Tb-Pd-Tl compound TbPdTl (P6̄2m) / r2SCAN meta-GGA / Pd–Tl nearest-neighbor distance: 2.82 Å / Tb–Pd nearest-neighbor distance: 3.04 Å
LaAgAl₄Ge₂ (lanthanum silver aluminum germanide) (R3̄m) / r2SCAN meta-GGA / wavelength of the dip in R(λ): 400 nm / R_min at the reflectivity dip: 46 %
RbMnAuS₂ (rubidium manganese gold sulfide) (Cmme) / r2SCAN+rVV10 / conduction-band effective mass: 0.64 m_0
CoCaGe₂O₆ (C2/c) / r2SCAN+U / hydrostatic pressure coefficient of the energy gap: -8.7 meV/GPa / theoretical change in band gap per unit volumetric strain: 0.91 eV / theoretical dE_g^dir/d ln V: 0.91 eV / d ln M/d ln V: 0.01 / bulk modulus: 105 GPa